Compound  Case  Theory  Remark  Mo–N distance in the transition state, breaking bond [angstrom]  Rigid-slab imaginary frequency at the first-order saddle point, given as a positive number [cm^-1]  net Bader charge of the adsorbate at the transition state [e]  Zero-point energy correction to the forward activation energy [eV]
Mo(NH)(PF₃)₄* → Mo(PF₃)₄* + NH* on the Mo/N-terminated β-Mo₂N(001) surface  -  rev-vdW-DF2  further bonds break past the saddle  2.73  241  -1.78  -0.05
(CH₃)₃CN elimination from Mo((CH₃)₃CN)2(N(CH₃)₂)2* to Mo((CH₃)₃CN)(N(CH₃)₂)2* + (CH₃)₃CN* on Mo(110) with a CO precoverage of 4.6 per nm²  cell cross-section 1.75 nm^2  rev-vdW-DF2  -  3.70  98  -1.23  0.00